Simulation summary

| Formula | Symmetry | Theory | Result |
|---|---|---|---|
| SrRhPt | Imma | r²SCAN | free-carrier plasma frequency 4.29 eV; Fermi-surface rms average of v_F 5.22 ×10⁵ m/s; resistivity–mean free path product (ρλ) 15.2 ×10⁻¹⁶ Ω m²; minimum plasma frequency 4.13 eV; plasma frequency along the direction where it is highest 4.51 eV; figure of merit ρλ along the optimal transport axis 14.2 ×10⁻¹⁶ Ω m² |
| TiCr2B2 | I4/mmm, No. 139 | r²SCAN | free-carrier plasma frequency 4.73 eV; Fermi-surface rms average of v_F 4.85 ×10⁵ m/s; resistivity–mean free path product (ρλ) 11.1 ×10⁻¹⁶ Ω m²; minimum plasma frequency 4.44 eV; plasma frequency along the direction where it is highest 4.87 eV; figure of merit ρλ along the optimal transport axis 10.3 ×10⁻¹⁶ Ω m² |
| TiV4Si3 | I4/mcm | r²SCAN | free-carrier plasma frequency 2.44 eV; Fermi-surface rms average of v_F 2.08 ×10⁵ m/s; resistivity–mean free path product (ρλ) 18.7 ×10⁻¹⁶ Ω m²; minimum plasma frequency 1.90 eV; plasma frequency along the direction where it is highest 3.26 eV; figure of merit ρλ along the optimal transport axis 11.9 ×10⁻¹⁶ Ω m² |
| Ti6ZnBi | P-6m2, No. 187 | r²SCAN | free-carrier plasma frequency 2.20 eV; Fermi-surface rms average of v_F 2.39 ×10⁵ m/s; resistivity–mean free path product (ρλ) 25.4 ×10⁻¹⁶ Ω m²; minimum plasma frequency 1.76 eV; plasma frequency along the direction where it is highest 2.88 eV; figure of merit ρλ along the optimal transport axis 15.0 ×10⁻¹⁶ Ω m² |
| Sc2Fe2Ge2C | C2/m | r²SCAN | free-carrier plasma frequency 2.52 eV; Fermi-surface rms average of v_F 3.20 ×10⁵ m/s; resistivity–mean free path product (ρλ) 26.2 ×10⁻¹⁶ Ω m²; minimum plasma frequency 1.86 eV; plasma frequency along the direction where it is highest 3.05 eV; figure of merit ρλ along the optimal transport axis 18.3 ×10⁻¹⁶ Ω m² |
| Hf2Au2Al | Cmmm, No. 65 | r²SCAN | free-carrier plasma frequency 4.30 eV; Fermi-surface rms average of v_F 4.75 ×10⁵ m/s; resistivity–mean free path product (ρλ) 13.6 ×10⁻¹⁶ Ω m²; minimum plasma frequency 3.16 eV; plasma frequency along the direction where it is highest 5.50 eV; figure of merit ρλ along the optimal transport axis 9.02 ×10⁻¹⁶ Ω m² |
| MoFe2B4 | Immm, No. 71 | r²SCAN | free-carrier plasma frequency 3.45 eV; Fermi-surface rms average of v_F 3.56 ×10⁵ m/s; resistivity–mean free path product (ρλ) 15.1 ×10⁻¹⁶ Ω m²; minimum plasma frequency 2.83 eV; plasma frequency along the direction where it is highest 3.97 eV; figure of merit ρλ along the optimal transport axis 10.9 ×10⁻¹⁶ Ω m² |
| Ti4NbAu3 | P4/mmm, No. 123 | r²SCAN | free-carrier plasma frequency 3.51 eV; Fermi-surface rms average of v_F 3.08 ×10⁵ m/s; resistivity–mean free path product (ρλ) 13.4 ×10⁻¹⁶ Ω m²; minimum plasma frequency 2.57 eV; plasma frequency along the direction where it is highest 3.89 eV; figure of merit ρλ along the optimal transport axis 11.1 ×10⁻¹⁶ Ω m² |
| V4AlC2Sb | P-6m2, No. 187 | r²SCAN | free-carrier plasma frequency 3.12 eV; Fermi-surface rms average of v_F 2.86 ×10⁵ m/s; resistivity–mean free path product (ρλ) 15.8 ×10⁻¹⁶ Ω m²; minimum plasma frequency 1.55 eV; plasma frequency along the direction where it is highest 3.66 eV; figure of merit ρλ along the optimal transport axis 11.8 ×10⁻¹⁶ Ω m² |
| V2Ru5As | Pbam, No. 55 | r²SCAN | free-carrier plasma frequency 2.57 eV; Fermi-surface rms average of v_F 3.09 ×10⁵ m/s; resistivity–mean free path product (ρλ) 24.0 ×10⁻¹⁶ Ω m²; minimum plasma frequency 2.18 eV; plasma frequency along the direction where it is highest 2.77 eV; figure of merit ρλ along the optimal transport axis 20.4 ×10⁻¹⁶ Ω m² |
| Sn | I4/m | r²SCAN | free-carrier plasma frequency 7.67 eV; Fermi-surface rms average of v_F 11.3 ×10⁵ m/s; resistivity–mean free path product (ρλ) 10.3 ×10⁻¹⁶ Ω m²; minimum plasma frequency 7.41 eV; plasma frequency along the direction where it is highest 7.80 eV; figure of merit ρλ along the optimal transport axis 10.2 ×10⁻¹⁶ Ω m² |
| Sr2RhPdH6 | I4/mmm, No. 139 | r²SCAN | free-carrier plasma frequency 4.21 eV; Fermi-surface rms average of v_F 7.84 ×10⁵ m/s; resistivity–mean free path product (ρλ) 22.2 ×10⁻¹⁶ Ω m²; minimum plasma frequency 3.08 eV; plasma frequency along the direction where it is highest 4.67 eV; figure of merit ρλ along the optimal transport axis 17.7 ×10⁻¹⁶ Ω m² |
| Ba8RhPt2In | P2/m, No. 10 | r²SCAN | free-carrier plasma frequency 1.62 eV; Fermi-surface rms average of v_F 2.74 ×10⁵ m/s; resistivity–mean free path product (ρλ) 53.3 ×10⁻¹⁶ Ω m²; minimum plasma frequency 1.46 eV; plasma frequency along the direction where it is highest 1.83 eV; figure of merit ρλ along the optimal transport axis 41.3 ×10⁻¹⁶ Ω m² |
| RhIrPt2 | P4mm, No. 99 | r²SCAN | free-carrier plasma frequency 7.23 eV; Fermi-surface rms average of v_F 5.07 ×10⁵ m/s; resistivity–mean free path product (ρλ) 5.21 ×10⁻¹⁶ Ω m²; minimum plasma frequency 6.37 eV; plasma frequency along the direction where it is highest 7.62 eV; figure of merit ρλ along the optimal transport axis 4.57 ×10⁻¹⁶ Ω m² |
| Ba9Mg4N | I4/m | r²SCAN | free-carrier plasma frequency 1.18 eV; Fermi-surface rms average of v_F 1.84 ×10⁵ m/s; resistivity–mean free path product (ρλ) 68.7 ×10⁻¹⁶ Ω m²; minimum plasma frequency 0.89 eV; plasma frequency along the direction where it is highest 1.62 eV; figure of merit ρλ along the optimal transport axis 38.9 ×10⁻¹⁶ Ω m² |
| V6IrPt | Pm-3, No. 200 | r²SCAN | free-carrier plasma frequency 3.46 eV; Fermi-surface rms average of v_F 2.47 ×10⁵ m/s; resistivity–mean free path product (ρλ) 11.4 ×10⁻¹⁶ Ω m² |
| CaPd2Au10 | Fmmm | r²SCAN | free-carrier plasma frequency 5.03 eV; Fermi-surface rms average of v_F 7.85 ×10⁵ m/s; resistivity–mean free path product (ρλ) 16.2 ×10⁻¹⁶ Ω m²; minimum plasma frequency 4.39 eV; plasma frequency along the direction where it is highest 5.41 eV; figure of merit ρλ along the optimal transport axis 14.5 ×10⁻¹⁶ Ω m² |
| Sc2MnFe2 | Pmmn, No. 59 | r²SCAN | free-carrier plasma frequency 1.94 eV; Fermi-surface rms average of v_F 1.83 ×10⁵ m/s; resistivity–mean free path product (ρλ) 27.6 ×10⁻¹⁶ Ω m²; minimum plasma frequency 1.35 eV; plasma frequency along the direction where it is highest 2.64 eV; figure of merit ρλ along the optimal transport axis 17.9 ×10⁻¹⁶ Ω m² |
| Pd5Sn2 | Ibam, No. 72 | r²SCAN | free-carrier plasma frequency 4.89 eV; Fermi-surface rms average of v_F 6.37 ×10⁵ m/s; resistivity–mean free path product (ρλ) 13.8 ×10⁻¹⁶ Ω m²; minimum plasma frequency 4.25 eV; plasma frequency along the direction where it is highest 5.68 eV; figure of merit ρλ along the optimal transport axis 10.6 ×10⁻¹⁶ Ω m² |
| Hf4NiCuP2 | Pm, No. 6 | r²SCAN | free-carrier plasma frequency 3.34 eV; Fermi-surface rms average of v_F 3.29 ×10⁵ m/s; resistivity–mean free path product (ρλ) 16.1 ×10⁻¹⁶ Ω m²; minimum plasma frequency 1.98 eV; plasma frequency along the direction where it is highest 4.86 eV; figure of merit ρλ along the optimal transport axis 8.09 ×10⁻¹⁶ Ω m² |
| Y2Zn3Ga4Al | P-4m2, No. 115 | r²SCAN | free-carrier plasma frequency 4.43 eV; Fermi-surface rms average of v_F 7.60 ×10⁵ m/s; resistivity–mean free path product (ρλ) 20.8 ×10⁻¹⁶ Ω m²; minimum plasma frequency 3.29 eV; plasma frequency along the direction where it is highest 4.90 eV; figure of merit ρλ along the optimal transport axis 18.0 ×10⁻¹⁶ Ω m² |
| Sc4Pt2Ga | R-3m, No. 166 | r²SCAN | free-carrier plasma frequency 2.65 eV; Fermi-surface rms average of v_F 2.93 ×10⁵ m/s; resistivity–mean free path product (ρλ) 21.9 ×10⁻¹⁶ Ω m²; minimum plasma frequency 2.40 eV; plasma frequency along the direction where it is highest 2.77 eV; figure of merit ρλ along the optimal transport axis 20.7 ×10⁻¹⁶ Ω m² |
| Sr2Pd4AuAs3 | P-4m2 | r²SCAN | free-carrier plasma frequency 4.16 eV; Fermi-surface rms average of v_F 5.50 ×10⁵ m/s; resistivity–mean free path product (ρλ) 16.2 ×10⁻¹⁶ Ω m²; minimum plasma frequency 3.00 eV; plasma frequency along the direction where it is highest 4.64 eV; figure of merit ρλ along the optimal transport axis 13.1 ×10⁻¹⁶ Ω m² |
| Co6Al5Si | Cmmm, No. 65 | r²SCAN | free-carrier plasma frequency 4.55 eV; Fermi-surface rms average of v_F 6.33 ×10⁵ m/s; resistivity–mean free path product (ρλ) 15.6 ×10⁻¹⁶ Ω m²; minimum plasma frequency 3.16 eV; plasma frequency along the direction where it is highest 5.16 eV; figure of merit ρλ along the optimal transport axis 11.7 ×10⁻¹⁶ Ω m² |